DFT results

According to LDA, C2H4FNS (No. 2) (at 1 GPa) has an average volume per atom of 9 Å³ per atom.
According to HSEsol+SOC, Ba3C (No. 67) has an average volume per atom of 40 Å³ per atom.